First-principles data

r²SCAN+U predicts that CuSbTeO$_{6}$ (space group P$\bar{3}$1c) has a net magnetic moment of 0.00 μB per atom.